First-principles data

- SnSiC2 (space group P6_3mc, #186): PBE lattice parameter a 3.342 angstrom, c-axis length 11.04 angstrom, density 5.311 g/cm^3, average distance from each atom to its closest neighbor 1.966 angstrom, minimum nearest-neighbour distance 1.868 angstrom